{"formula": "TaW3S4Se4", "sg": "Pm", "case": "Bi substituting for W (site 3 of 3), 1 in 6", "xc": "rVV10", "ΔE_sub [eV]": 4.61}